low-density a-InGaZnO4 model with ρ = 5.24 g·cm⁻³, O atom (neighbours Ga at 1.86 Å (which has 4 O), Zn at 1.99 Å (5 O), Zn at 2.06 Å (5 O), In at 2.34 Å (6 O)), quenched, defect-free, sample ID 5, 1 eV broadening applied, energy calibrant: measured ZnO peak by r2SCAN with a full core hole (remark: not checked against measurements; a learned potential made the glass) → O K-edge XANES peak height (absolute cross section, peak 1 of 2) 1.10 Mb, O K-edge XAS peak cross-section (peak 2 of 2) 0.89 Mb
8-formula-unit BaZrO3 perovskite supercell with 1 Na substituted for Ba and 1 F for O, energetically lowest arrangement found, zero-stress geometry, Amm2, pseudocubic a ≤ b ≤ c (a shortest, c longest) by PBEsol on r2SCAN+rVV10 geometries (remark: not checked against measurements) → average Born effective charge of Zr along the a axis 6.13 e, mean Born effective charge Z*bb of Zr 6.13 e, mean cc component of the Born effective charge tensor of Zr 5.79 e, average Born effective charge of O along the a axis -2.95 e, mean Born effective charge Z*bb of O -2.95 e, mean cc component of the Born effective charge tensor of O -2.80 e
product complex of the gas-phase protolysis InCp + HI → InI + CpH, S = 0 by PBE0-D3(BJ)//ωB97X-D3(BJ) (remark: not checked against measurements) → H(298 K) − ΣH(free reactants, 298 K) -84.8 kJ mol⁻¹
6-layer MoS2 with stacking order AbA-CaC-AbA-BcB-CaC-AbA, stacking listed bottom to top, anions in uppercase by LDA (remark: not checked against measurements) → Ev vs. top-surface vacuum level -5.534 eV, vacuum-aligned CBM (top-side vacuum reference) -4.859 eV
θ-Al2O3 (C2/m), Si on Al's site next to Si on Al's site, charge +1, spin 1/2, on the Al site with 4 O at a mean 1.77 Å and the Al site with 4 O at a mean 1.77 Å, about Cs symmetry, nucleus: O with 1 Si at 1.67 Å and 2 Al at 1.92 Å, 1.67 Å from the atom with the most spin, mean of 2 alike by r2SCAN on HSE06 geometries (remark: this charge is never the stable one) → spin density integrated over the atom's Voronoi cell 0.056 electrons
in-diffusion of N at ferromagnetic Co(0001), weakest-bound N_ads of 5 per cell (10.5 atoms nm⁻²), starting in the first 2.15 Å below the surface and ending 2.15–4.3 Å below it, both at minimum-energy sites, coadsorbates staying on the surface by BEEF-vdW on rescaled rev-vdW-DF2 geometries (remark: not checked against measurements; metastable, as a structure with another adatom moved lies lower) → overall ΔE‡ (no ZPE correction) 1.29 eV
O vacancy with added N near the amorphous SiO2/amorphous InGaZnO4 interface (model 2), in the amorphous SiO2, 0.5 Å away from interface 2 by HISS (remark: one site in one model; includes a wider rearrangement of the stack; the passivant doesn't stay bonded at the defect; an unsure charge correction; not checked against measurements) → N binding energy with EF at the valence band edge of a-InGaZnO4 (free-atom reference, positive = bound) 7.32 eV
α-cristobalite SiO2(101) with 2.4 OSiMe3 and 2.4 OH per nm², Cl atom (bonded to Nb; Cl-Nb 2.32 Å; one of 4 alike) of intact adsorbed NbCl5, coverage 0.61 per nm² by r2SCAN ΔSCF on r2SCAN+rVV10 geometries (remark: not checked against measurements; one of several forms of this termination) → Cl 2p3/2 chemical shift referenced to gas-phase NbCl5, mean of 5 Cl bonded to Nb -1.97 eV, ΔEIS(Cl 2p3/2) relative to Cl bonded to Nb in gaseous NbCl5, averaged over 5 such Cl atoms -1.05 eV, screening-induced part of the Cl 2p3/2 core-level shift relative to the average of 5 Cl atoms bonded to Nb in free NbCl5 molecules -0.92 eV
S migration along the hcp Ru (11-24)[1-100] symmetric tilt GB by RPBE (remark: the same calculation in r2SCAN missed its lab check) → migration energy of the S–vacancy pair on Ru sites along [1-100] 2.07 eV, migration activation energy Em of interstitial(cy) S parallel to [1-100] 1.89 eV, migration activation energy Em of interstitial(cy) S parallel to [22-4-3] 1.83 eV
gas-phase dissociation NbCl5(NHMe2)⁻ → NbCl4(NHMe2)⁻ + Cl by ωB97M-V//ωB97X-D3(BJ) (remark: not checked against measurements; far from the other functionals) → E_diss at 0 K 3.53 eV
(Mg, Ta):HfO2, antipolar orthorhombic Pbca, Mg/(all cations) = 3.12%, Ta/(all cations) = 6.25%, stress-free, Hf29Ta2MgO64 SQS supercell, one configuration by HSE06 on r2SCAN+rVV10 geometries (remark: not checked against measurements) → energy difference from the polar Pca2_1 phase, E − E(Pca2_1) -12.3 meV per formula unit
SiH3(NiPr2) adsorbed on bare GaN(10-10), coverage 1.01 per nm², reacted: split into SiC6H16N (on Ga and N) and H (on Ga), 1 Si-H bond opened by rev-vdW-DF2//r2SCAN+rVV10 (remark: not checked against measurements; other products may be lower) → reactive adsorption energy relative to the gas-phase molecule (negative = exothermic) -2.89 eV
polar orthorhombic (Pca21) HfO2 with Tb on 12.5% of the cation sites and compensating vacancies on 3.12% of the O sites, stress-free, Hf28Tb4O62 SQS supercell, one configuration by r2SCAN+rVV10 (remark: not checked against measurements; 4f levels left out) → calculated band gap Eg (counting any defect levels) 4.25 eV
clean AlN(10-10), N atom (in C6H18N3Ti; bonded to 2 C and Ti, and to Al of the surface; one of 2 alike) of the adsorbed product of the step Ti(NMe2)4 → Ti(NMe2)3* + NMe2*, surface concentration Γ = 1.08 nm⁻² by r2SCAN ΔSCF on r2SCAN+rVV10 geometries (remark: not checked against measurements; the product may have lower forms) → N 1s core-level shift with respect to N bound to 2 C and Ti in gaseous Ti(NMe2)4 0.65 eV, initial-state part of the N 1s shift (relative to N bonded to 2 C and Ti in gaseous Ti(NMe2)4) 1.65 eV, final-state (screening) part of the N 1s shift (relative to N bonded to 2 C and Ti in gaseous Ti(NMe2)4) -1.00 eV
bare β-Si3N4(0001), surface Si atom (bonded to 3 N, and to N of the adsorbate; 0.3 Å below the adsorbate-free surface's top heavy atom) beside intact adsorbed N2H4, coverage 0.67 per nm² by r2SCAN+rVV10 (remark: the surface is metastable, as it has a lower form) → shortest Si–N bond length 1.62 Å, longest Si–N bond length 1.80 Å, substrate–adsorbate bond distance d(Si–N) 1.84 Å
gaseous Ir(hfac)(cod), name: (1,5-cyclooctadiene)(hexafluoroacetylacetonato)iridium by G0W0@ωB97X-D3(BJ)//ωB97X-D3(BJ) (remark: not checked against measurements) → EB of occupied level 37 (numbered from the HOMO, degenerate levels grouped) 22.4 eV, EB of occupied level 38 (numbered from the HOMO, degenerate levels grouped) 23.8 eV, EB of occupied level 39 (numbered from the HOMO, degenerate levels grouped) 24.5 eV, EB of occupied level 40 (numbered from the HOMO, degenerate levels grouped) 24.6 eV, EB of occupied level 41 (numbered from the HOMO, degenerate levels grouped) 25.6 eV, EB of occupied level 42 (numbered from the HOMO, degenerate levels grouped) 26.1 eV